PET-OMat-S (machine-learned potential) run on tetragonal Y4Fe4BC3 (I4mm) finished: bulk modulus B = 92 GPa
DFT-PBEsol run on rhombohedral BeMg3S2Se2 (R3m) finished: bulk modulus B = 58 GPa
DFT-PBEsol run on TiMnRhPb (F-43m) finished: bulk modulus B = 189 GPa
PET-MAD-S 1.6 (machine-learned potential) run on rhombohedral Na2ZnSnCl6 (R3) finished: bulk modulus B = 28 GPa
DFT-PBEsol run on hexagonal close-packed Pb, C2/m before relaxation finished: bulk modulus B = 48 GPa [observed: bulk modulus = 46.63 GPa (hcp, high-pressure phase, extrapolated to zero pressure, diamond anvil XRD)]
SevenNet-l3i5 (machine-learned potential) run on tetragonal Ru5GeSi4 (P4/mmm) finished: bulk modulus B = 260 GPa
DFT-r2SCAN run on tetragonal MgNiP (P4/nmm) finished: bulk modulus B = 117 GPa
DFT-PBEsol run on LaPd5P (P4/mmm) finished: bulk modulus B = 150 GPa